Q: What does r2SCAN+rVV10 give for a 3-atom Sb cluster adsorbed on H-passivated Si(100)-2×1, one H bonded to every dimer atom (lowest heaped or upright form)?
A: The shortest Sb-Sb distance within the cluster is 2.70 Å, the shortest distance to a surface H atom is 2.89 Å, the net Bader charge on the cluster is 0.08 e, the net Hirshfeld spin moment on the cluster is 0.7 μB and the adhesion energy against the free cluster frozen in this shape (positive if bound) is 0.44 eV.